First-principles data

a (10-13) grain boundary in Ru with C in hole 1 and O for its tight atom / PET-MAD (a learned potential) / grain boundary segregation energy per defect: -0.726 eV / excess volume: 0.903 angstrom
Σ5(310) grain boundary in Cu with C in hole 1 and C for its tight atom, in a 2-fold cell / PET-MAD (a learned potential) / grain boundary segregation energy per defect: -0.213 eV / E$_{GB}$: 0.78 J/m² / excess volume: 0.533 angstrom
W Σ17(410) boundary (B in interstitial void no. 1) / DFT-r2SCAN / grain boundary segregation energy per defect: -4.64 eV / excess volume: 0.355 angstrom / specific resistance: 0.9806 fΩ m²
vacancy-containing Ru (11$\bar{2}$3) GB (model 2, open lattice site vacant) / PET-MAD (a learned potential) / grain boundary segregation energy per defect: 0.137 eV / E$_{GB}$: 3.19 J/m² / excess volume: 0.841 angstrom
a Σ3(111) grain boundary in Cu, second form, with S in hole 1 and its roomy atom taken out and its tight atom taken out, in a 4-fold cell / PET-MAD (a learned potential) / grain boundary segregation energy per defect: -0.488 eV / E$_{GB}$: 0.756 J/m² / excess volume: 1.01 angstrom
O-doped Ru (10$\bar{1}$5) GB (model 2, dopants at interstitial site 3 and at both the open and tight substitutional sites) / PET-MAD (a learned potential) / grain boundary segregation energy per defect: -1.85 eV / E$_{GB}$: -0.939 J/m² / excess volume: 1.08 angstrom
second structural variant of the Σ3(112) Mo boundary decorated with O in interstitial position 1 / PET-MAD (a learned potential) / grain boundary segregation energy per defect: -2.18 eV / E$_{GB}$: -2.27 J/m² / excess volume: 0.492 angstrom
Ru (10$\bar{1}$2) GB with S segregated to interstitial site 1 and O to interstitial site 3 / PET-MAD (a learned potential) / grain boundary segregation energy per defect: -1.35 eV / excess volume: 1.19 angstrom
a Σ5(310) grain boundary in Mo with C in hole 1, in a 2-fold cell / PET-MAD (a learned potential) / grain boundary segregation energy per defect: -2.30 eV / excess volume: 0.315 angstrom
(11$\bar{2}$4) Ru grain boundary containing one B atom in each of interstitial voids 1 and 2 / DFT-r2SCAN / grain boundary segregation energy per defect: -2.40 eV / E$_{GB}$: -0.438 J/m² / excess volume: 0.517 angstrom / specific resistance: 0.6609 fΩ m²
Σ13(320) copper grain boundary containing a monovacancy at the spacious site / PET-MAD (a learned potential) / grain boundary segregation energy per defect: 0.265 eV / excess volume: 0.784 angstrom
Σ13(510) molybdenum grain boundary with sulfur substituted at the compressed site and a vacancy at the spacious site / PET-MAD (a learned potential) / grain boundary segregation energy per defect: -1.24 eV / E$_{GB}$: 1.78 J/m² / excess volume: 1.30 angstrom
Σ9(221) grain boundary in Cu with C in hole 1 and S for its roomy atom and its tight atom taken out / r²SCAN (our DFT code, relaxing) / grain boundary segregation energy per defect: -0.576 eV / E$_{GB}$: 0.409 J/m² / excess volume: 1.40 angstrom / specific resistance: 0.952 fΩ m²
Σ9(221) rhodium grain boundary with chlorine in interstice 1 and phosphorus in interstice 2 / PET-MAD (a learned potential) / grain boundary segregation energy per defect: -1.62 eV / excess volume: 1.42 angstrom
Σ3(112) copper grain boundary with sulfur in interstice 1, oxygen in interstice 2 and another oxygen atom replacing the host atom at the tight site / LDA (VASP, on a learned potential's structure) / grain boundary segregation energy per defect: -0.754 eV / E$_{GB}$: -1.66 J/m²
(20$\bar{2}$3) GB in Ru with interstitial C at site 3, S substituting for Ru at the expanded site and the Ru atom at the compressed site removed / r²SCAN (our DFT code, on a learned potential's structure, coarse mesh) / grain boundary segregation energy per defect: -1.59 eV / E$_{GB}$: 0.889 J/m²